At the LAK on r2SCAN geometries level, an O atom (bonded to 1 In and 2 Ga; 3.65 Å from the defect) at interstitial H (charge -1; as H on metal; nearest metals Ga at 1.5 Å, In at 2.2 Å, Ga at 2.7 Å, Ga at 3.1 Å and Ga at 3.2 Å) in amorphous indium gallium oxide with an atomic In:Ga ratio of 1:5 (remark: such values missed their lab check; a learned potential made the glass; usually not the lowest form at this charge) shows a quadrupole coupling C_Q of ¹⁷O of 4.92 MHz.